Simulation summary

Calculations on TaMo4 (space group I4/m) (+3.6% biaxial strain in the (001) plane) with HSEsol yield a calculated energy gap of 0.00 eV. With RS-DDH+SOC, we obtain for InB₄PSbAs₃ (space group No. 1) a calculated energy gap of 1.24 eV. Calculations on In₄Sb₃Se (space group No. 121) with r²SCAN yield a calculated energy gap of 0.00 eV. Calculations on Mo₃TaC₂N₂ (space group No. 156) with HSE yield a calculated energy gap of 0.00 eV.